First-principles data

Q: What does r²SCAN give for P_Ge-Vac_Ge in α-quartz germania (P3_121) (remark: P_Ge–v_Ge can rearrange into a lower defect)?
A: The metastable E(−1/−2) - E_VBM is 3.55 eV.

Q: What does r²SCAN+rVV10 give for the CsDyCdTe3 (021) surface (Cmcm) (a half layer of Dy termination above Te) (remark: 4f levels left out)?
A: The depth of empty surface states below the conduction band minimum is 0.13 eV and the direction-averaged surface stress (tensile positive) is 0.1 N/m.